Calculated properties

C8H13F2N3O3S (P21, #4)
functional: r2SCAN+rVV10
E_above_hull: 203 meV/atom
E_coh: 4.50 eV/atom
density: 1.73 g/cc

Be2SnGeAs4 (I-4)
functional: r2SCAN shifted to the HSE06 gap
long-wavelength limit of the optical refractive index n∞: 3.28
electronic contribution to the dielectric constant: 10.7
589 nm refractive index: 3.93
optical birefringence (λ → ∞): 0.100
Δn at 589 nm: 0.183
direct optical absorption onset E_onset at 1 μm⁻¹: 2.03 eV

Ca3AlN3 (P21/c)
functional: r2SCAN
G-modulus: 53.3 GPa
modulus of elasticity in tension: 136 GPa
Poisson's ratio: 0.28
density: 3.09 g/cc
bulk modulus (K): 102 GPa
A^U: 0.45
measured: density = 2.993 g/cm³ (monoclinic, single crystal, calculated from X-ray cell)

MnSnVSe3 (Cmcm, #63)
functional: r2SCAN
volume per atom: 23.1 Å3/atom

CdFe2Br8 (C2/m, #12)
functional: HSE06
theoretical minimum vertical gap between the valence and conduction bands: 2.78 eV

Hf4FeNiP2 (Pm, #6)
functional: r2SCAN
net magnetization: 0.00 μ_B/atom

La2CuGa7 (P4mm, #99)
functional: r2SCAN
heat of formation: -0.59 eV/atom

Sc2Cr4Ga3N3 (C2/c)
functional: r2SCAN
volume per atom: 12.8 Å3/atom